{"formula": "Cd(0001) on La-ended La2SiO5(010) (X1 oxyorthosilicate structure)", "xc": "r2SCAN+rVV10", "metal–substrate distance [Å]": 2.68}
{"formula": "Zr (0001)–CaO (001) (rock salt type) interface", "xc": "r2SCAN+rVV10", "metal–substrate distance [Å]": 2.55}
{"formula": "Pt (001)–CaF₂ (110) (fluorite type) interface", "xc": "r2SCAN+rVV10", "metal–substrate distance [Å]": 2.54}
{"formula": "Re (0001)–TiC (110) (rock salt type) interface", "xc": "r2SCAN+rVV10", "metal–substrate distance [Å]": 1.41}
{"formula": "W(110) on InTaO4(010) (wolframite structure)", "xc": "r2SCAN+rVV10", "metal–substrate distance [Å]": 1.89}
{"formula": "Hf (0001)–Sr-ended SrHfO₃ (101) (orthorhombic perovskite type) interface", "xc": "r2SCAN+rVV10", "metal–substrate distance [Å]": 2.59}
{"formula": "Os (0001)–WO₃ (1̄01) (monoclinic tungsten trioxide type) interface", "xc": "r2SCAN+rVV10", "metal–substrate distance [Å]": 1.99}
{"formula": "Rh (001)–Y₂Si₂O₇ (110) (thortveitite type) interface", "xc": "r2SCAN+rVV10", "metal–substrate distance [Å]": 2.10}
{"formula": "RuAl (110)–LaScO₃ (100) (orthorhombic perovskite type) interface", "xc": "r2SCAN+rVV10", "metal–substrate distance [Å]": 1.44}
{"formula": "Ir(001) on TiO2-ended BaTiO3(001) (cubic perovskite structure)", "xc": "r2SCAN+rVV10", "metal–substrate distance [Å]": 1.80}
{"formula": "Ag (111)–TiO₂ (101) (rutile structure) interface", "xc": "r2SCAN+rVV10", "metal–substrate distance [Å]": 2.17}
{"formula": "Cr (110)–TiO₂ (110) (brookite structure) interface", "xc": "r2SCAN+rVV10", "metal–substrate distance [Å]": 1.25}
{"formula": "Hf(0001) on HfO2(001) (baddeleyite structure)", "xc": "r2SCAN+rVV10", "metal–substrate distance [Å]": 1.01}
{"formula": "Ru (0001)–Zr-ended CaZrO₃ (010) (orthorhombic perovskite type) interface", "xc": "r2SCAN+rVV10", "metal–substrate distance [Å]": 1.80}
{"formula": "RuAl (110)–MgAl₂O₄ (001) (spinel type) interface", "xc": "r2SCAN+rVV10", "metal–substrate distance [Å]": 2.26}
{"formula": "Sn(100) on ZnO(11−20) (wurtzite structure)", "xc": "r2SCAN+rVV10", "metal–substrate distance [Å]": 2.31}
{"formula": "V (110)–NaTaO₃ (120) (orthorhombic perovskite type) interface", "xc": "r2SCAN+rVV10", "metal–substrate distance [Å]": 1.09}
{"formula": "V (110)–TiO₂ (110) (rutile structure) interface", "xc": "r2SCAN+rVV10", "metal–substrate distance [Å]": 1.17}
{"formula": "Ni (001)–S-ended Ti₂SC (0001) (211 MAX type) interface", "xc": "r2SCAN+rVV10", "metal–substrate distance [Å]": 1.65}
{"formula": "W (110)–SrHfO₃ (001) (orthorhombic perovskite type) interface", "xc": "r2SCAN+rVV10", "metal–substrate distance [Å]": 1.45}
{"formula": "V (110)–AlF₃ (112̄0) (rhombohedral trifluoride type) interface", "xc": "r2SCAN+rVV10", "metal–substrate distance [Å]": 1.56}
{"formula": "Ir (001)–TiO₂ (110) (rutile structure) interface", "xc": "r2SCAN+rVV10", "metal–substrate distance [Å]": 1.76}
{"formula": "V (110)–Ca-ended CaZrO₃ (010) (orthorhombic perovskite type) interface", "xc": "r2SCAN+rVV10", "metal–substrate distance [Å]": 1.29}
{"formula": "Ta(110) on MgF2(110) (rutile structure)", "xc": "r2SCAN+rVV10", "metal–substrate distance [Å]": 2.19}
{"formula": "Ti (0001)–YOF (0001) (rhombohedral oxyfluoride type) interface", "xc": "r2SCAN+rVV10", "metal–substrate distance [Å]": 1.23}
{"formula": "Fe (110)–Ga₂O₃ (100) (β-gallia structure) interface", "xc": "r2SCAN+rVV10", "metal–substrate distance [Å]": 2.16}
{"formula": "Pt (111)–NaTaO₃ (010) (orthorhombic perovskite type) interface", "xc": "r2SCAN+rVV10", "metal–substrate distance [Å]": 2.26}
{"formula": "V (110)–Ti-ended Ti₃AlC₂ (0001) (312 MAX type) interface", "xc": "r2SCAN+rVV10", "metal–substrate distance [Å]": 2.42}
{"formula": "Ce (001)–CaF₂ (110) (fluorite type) interface", "xc": "r2SCAN+rVV10", "metal–substrate distance [Å]": 2.83}
{"formula": "Re (0001)–HfSiO₄ (100) (zircon type) interface", "xc": "r2SCAN+rVV10", "metal–substrate distance [Å]": 2.08}
{"formula": "Mo (110)–YAlO₃ (001) (orthorhombic perovskite type) interface", "xc": "r2SCAN+rVV10", "metal–substrate distance [Å]": 1.61}
{"formula": "Ta (110)–HfO₂ (101) (tetragonal zirconia structure) interface", "xc": "r2SCAN+rVV10", "metal–substrate distance [Å]": 1.30}